- ZrAl<sub>2</sub>Ge [I4/mmm]: r²SCAN V/N 17.3 Å^3/atom
- Ga<sub>3</sub>SbO<sub>6</sub>F<sub>2</sub> (100) surface [Cmmm]: r²SCAN+rVV10 (remark: about 0.3 eV more on a face of like energy) ionisation energy I at the semilocal level 8.28 eV, semilocal EA 5.97 eV
- TlTi<sub>6</sub>O<sub>4</sub>N<sub>4</sub> [P2<sub>1</sub>/m]: r²SCAN formation energy from the elements -2.30 eV per atom
- Cu2MgTe2 [P-3m1]: r²SCAN density 6.19 g cm⁻³, decomposition energy (negative if stable) 112 meV/atom, E<sub>coh</sub> per atom 3.16 eV per atom
- CuAlSi<sub>2</sub>P<sub>4</sub> [I-4]: DD-RSH-CAM with spin-orbit coupling calculated lowest direct band-to-band transition energy minus band gap in DD-RSH-CAM 0.00 eV
- FeAl3Sb4 [P-4m2]: r²SCAN shear modulus 24 GPa, E 63 GPa
- tau7-Fe<sub>2</sub>Al<sub>3</sub>Si<sub>3</sub>: HSE06 calculated bandgap 0.00 eV
- Ba<sub>2</sub>GeN<sub>2</sub> [P4<sub>2</sub>/mbc], elements: metals: r²SCAN formation energy E<sub>f</sub> of the most favorable swap defect between two different elements 3.13 eV
- LuHf<sub>2</sub>ZrN<sub>5</sub> (131) surface [Cmc2<sub>1</sub>]: r²SCAN specific surface energy 1.81 J/m2
- Na2BeSiSe4 [I-4], (121) surface: r²SCAN specific surface energy 0.40 J/m2
- caesium nitrite [P3<sub>1</sub>21]: r²SCAN calculated bandgap 2.80 eV
- Li<sub>18</sub>(AsO<sub>5</sub>)(AsO<sub>4</sub>)<sub>5</sub> [P1]: r²SCAN+rVV10 net magnetic moment μ 0.00 μB per atom
- MgV2Si4O10F2 [C2/m]: r²SCAN maximum local magnetic moment 2.19 Bohr magnetons, volume magnetization μ<sub>0M</sub> 0.00 T, energy of the lowest non-ferromagnetic order relative to the ferromagnetic state -136 meV per magnetic atom
- praseodymium cuprate [Cmce]: r²SCAN formation energy from the elements -2.75 eV per atom
- y-YDS: r²SCAN+rVV10 weighted surface energy γ̄ (Wulff shape) 1.33 J/m2, percentage area of the main crystallographic form in the equilibrium habit 21 %, flatness of the Wulff construction 1.13, elongation of the crystal's equilibrium form 1.03, Wulff shape sphericity Ψ 0.93, energy of formation of a 5 nm nanocrystal -3.411 eV per atom
- Cs<sub>2</sub>NaCaH<sub>5</sub> [I4mm]: r²SCAN+rVV10 shear modulus 12 GPa, E 28 GPa
- RhAuIn<sub>3</sub> [P3m1]: r²SCAN V/N 20.4 Å^3/atom
- Zr<sub>6</sub>GeTa<sub>2</sub>O<sub>18</sub> [P2<sub>1</sub>]: r²SCAN elongation of the crystal's equilibrium form 1.06, percentage area of the main crystallographic form in the equilibrium habit 96 %
- Sr<sub>2</sub>Mn<sub>2</sub>O<sub>4</sub>Se [Pnma]: r²SCAN formation energy from the elements -2.45 eV per atom
- ordered In<sub>1.5</sub>Ga<sub>0.5</sub>O<sub>3</sub> [Ia-3]: r²SCAN V/N 12.3 Å^3/atom
- FePtP<sub>6</sub> [Pn-3]: r²SCAN net magnetic moment μ 0.00 μB per atom
- RaMg<sub>2</sub>As<sub>2</sub> [P-3m1]: r²SCAN K<sub>0</sub> 47 GPa
- CaMgBiI [P3m1]: r²SCAN+rVV10 K<sub>0</sub> 32 GPa
- ScGa<sub>3</sub>O<sub>6</sub> [R3]: PBE0 calculated min. direct gap 6.06 eV, calculated E<sub>gap</sub> with SO coupling 5.91 eV, density 5.75 g cm⁻³
- ErPt<sub>4</sub>In [F-43m]: r²SCAN density 16.32 g cm⁻³, decomposition energy (negative if stable) 103 meV/atom, Fermi-level density of states 0.59 per eV per atom
- K2BiPaO6 [Fm-3m]: r²SCAN net magnetic moment μ 0.00 μB per atom
- Cu<sub>16</sub>Hg<sub>8</sub>Si<sub>7</sub>PoTe<sub>32</sub> [Cm]: HSEsol formation energy from the elements -0.19 eV per atom
- Ir<sub>10</sub>Cu<sub>2</sub>Au<sub>16</sub>Be<sub>12</sub>Cd<sub>2</sub>Al<sub>3</sub> [Cm]: r²SCAN density 15.12 g cm⁻³, decomposition energy (negative if stable) 21 meV/atom
- titanium(IV) oxide [C2/m]: r²SCAN density 3.46 g cm⁻³, decomposition energy (negative if stable) 45 meV/atom, E<sub>coh</sub> per atom 6.74 eV per atom; vs observed: TiO2 (phase not stated): cohesive energy = 6.45 eV per atom (heats of formation); TiO2 (rutile, P42/mnm): density = 4.24 g/cm³ (specific gravity)
- CoNi<sub>9</sub> (001) surface [P2<sub>1</sub>]: r²SCAN r2SCAN E<sub>ads</sub>(H<sub>2</sub>O, molecular) -0.54 eV
- stannite Cu2HgGeS4 [I-42m]: HSE06 calculated bandgap 1.09 eV; vs observed: Cu2HgGeS4 (high-temperature orthorhombic, Pmn21): band gap = 1.6 eV
- InGeTe [R-3m], neutral Te vacancy, Te-rich: r²SCAN+rVV10 formation energy 1.92 eV